Simulation summary

LDA gives PtCe [Cmcm] a net magnetization of 0.15 μB per atom.